Simulation summary

Within PET-MAD-S 1.6 (machine-learned potential), rhombohedral Hf₂GaN [No. 160] is found to have a volume of 15.5 Å³ per atom. Hg at the Zn position in trigonal Zr₃RuZn₂ [No. 164] (1 out of 12) was studied in PET-OMat-S (machine-learned potential), where its substitution energy equals 0.61 eV. trigonal Cd₄Hg₂Se₅Te [No. 156] was studied in r2SCAN+D3(BJ), where its calculated gap between filled and empty levels equals 0.018 eV. Within HSE06, Ag at the In position in orthorhombic Pt₈In₂P [No. 65] (1 out of 6) is found to have a density of states within about 0.4 eV of the Fermi level of 0.442 states/eV per atom. rhombohedral ordered MgHf₀.₂₅Zr₀.₂₅Ti₀.₅O₃ [No. 146] was studied in PBEsol, where its volume equals 10.7 Å³ per atom. the monoclinic Sc₆N₅ (110) surface [No. 12] (13.6-Å-thick slab) was studied in r2SCAN, where its work function equals 3.07 eV. trigonal ordered Ta₁.₅Nb₀.₅VC₃ [No. 156] was studied in r2SCAN+D3(BJ), where its density of states within about 0.4 eV of the Fermi level equals 0.384 states/eV per atom. Within HSE06, the tetragonal Sr₈Ca (101) surface [No. 139] (10.6-Å-thick slab) is found to have a density of states within about 0.2 eV of the Fermi level of 1.089 states/eV per atom.